CdSe (Fm-3m), +3.6% uniaxial strain along [111] by SCAN (remark: doubtful) -> DOS near EF (about ±0.2 eV) 0.091 states/eV per atom
SnWTe4 (P3m1, trigonal) by rSCAN (remark: doubtful: the result may have an error that comes from the set-up or the analysis) -> DOS near EF (about ±0.2 eV) 0.553 states/eV per atom